Computed values

Within LAK on r2SCAN geometries, an In atom (bonded to 5 O at 2.08 to 2.19 Å) in InGaZnO$_4$ (amorphous, low density, 5.24 g/cm³) (no defects, quench #6) (remark: such values missed their lab check, which had only other elements; a learned potential made the glass; the sign means little, as η is near 1) is found to have a ¹¹⁵In quadrupolar coupling constant C_Q of -228 MHz.